ωB97M-V/SMD//B3LYP-D4 with 12 explicit outer waters gives the [Pb(CH2N5)(OH)(H2O)3] species in an aqueous medium (roughly square pyramidal, singlet, ligand bound by 1 ring N; ligand, in any protonation state: 5-aminotetrazolate) a total IAO charge on the outer water molecules of -0.24 e. ωB97M-V/SMD//B3LYP-D4 with 12 explicit outer waters predicts that aqueous [TiO(C2H4O2)(OH)2]²⁻ (square pyramidal, singlet, ligand bound by 2 alcohol O; ligand, in any protonation state: ethylene glycol) has a total IAO charge on the outer water molecules of -0.70 e. ωB97M-V/SMD//B3LYP-D4 with 12 explicit outer waters gives the aqueous [Ge(C6H4NO2)(OH)4]⁻ ion (octahedral, singlet, ligand bound by 1 carboxyl O and 1 ring N; ligand, in any protonation state: picolinate) a total IAO charge on the outer water molecules of -0.44 e. ωB97M-V/SMD//B3LYP-D4 with 12 explicit outer waters predicts that the aqueous [Mn(C2O4)(OH)(H2O)3]⁻ ion (octahedral, sextet, ligand bound by 2 carboxyl O; ligand, in any protonation state: oxalate) has a total IAO charge on the outer water molecules of -0.21 e.